DFT results

Q: What does DFT (r2SCAN) give for a neutral Ir-on-Sc antisite (11-fold site) in Co2IrSc4 in No. 166 (28-atom cell, from the pure elements)?
A: The energy of formation is 0.04 eV.